Simulation summary

[HSE06 hybrid DFT] a Si vacancy near the interface of SiO2 on Si0.75Ge0.25(001) strained to Si, 5.0 Å into the Si0.75Ge0.25 from interface 1, at a site bonded to 1 Ge + 3 Si (remark: one site in one model; this method missed its lab check): isotropic Si-29 hyperfine coupling of the atom with the most spin (charge state -1) = -280.2 MHz
[HSE06 hybrid DFT] Si vacancy near the interface of SiO2 on Si(001) under 1.5% biaxial tension, 2.1 Å into Si from interface 1, 4-fold Si-coordinated site (remark: one site in one model; the defect moves or rebonds away from this site; its rebonding leaves an atom further out short of a bond; this method missed its lab check): isotropic Si-29 hyperfine coupling of the atom with the most spin (charge state -1) = -452.7 MHz
[HSE06 hybrid DFT] germanium vacancy near the interface of SiO2 with the (001) surface of relaxed Si0.25Ge0.75, in the Si0.25Ge0.75, 6.1 Å away from interface 2, site bonded to 3 germanium and 1 silicon atoms (remark: one site in one model; this method missed its lab check): isotropic Si-29 hyperfine coupling of the atom with the most spin (charge state +1) = -303.3 MHz
[HSE06 hybrid DFT] As_Si close to the Si4O5N2–Si(001) interface, 1.6 Å from interface 2 in a-Si4O5N2, coordinated by 1 N and 3 O (remark: one site in one model; this method missed its lab check): isotropic Si-29 hyperfine coupling of the atom with the most spin (charge state 0) = -420.8 MHz
[HSE06 hybrid DFT] an N vacancy with added H near the interface of Si3N4 on Si(001), 0.3 Å into the amorphous Si3N4 from interface 1 (remark: one site in one model; the defect moves or rebonds away from this site; this method missed its lab check): isotropic Si-29 hyperfine coupling of the atom with the most spin (charge state +1) = -307.5 MHz
[HSE06 hybrid DFT] interstitial hydrogen near the HfO2/Si(001) heterointerface, 0.2 Å into the Si from interface 1, the upper (001) face of Si against HfO2, bonded to 1 O at charge +1, bonded to 2 Hf at charge -1 (remark: one site in one model; its rebonding leaves an atom further out short of a bond; this method missed its lab check): isotropic Si-29 hyperfine coupling of the atom with the most spin (charge state 0) = -202.1 MHz
[HSE06 hybrid DFT] a C vacancy with added 2 H near the interface of nitrided SiO2 on the polar faces of 4H-SiC, 3.8 Å into the 4H-SiC from interface 1, the Si face, (0001), of 4H-SiC against nitrided SiO2 (remark: one site in one model; this method missed its lab check): isotropic Si-29 hyperfine coupling of the atom with the most spin (charge state -1) = -355.4 MHz
[HSE06 hybrid DFT] O_i near the SiO2/Si0.5Ge0.5(001) interface, Si0.5Ge0.5 strained to Si, on the a-SiO2 side, 0.3 Å from interface 1, bonds to Si: 2 at charge 0, 2 at charge -2 (remark: one site in one model; its rebonding leaves an atom further out short of a bond; this method missed its lab check): isotropic Si-29 hyperfine coupling of the atom with the most spin (charge state -1) = -333.0 MHz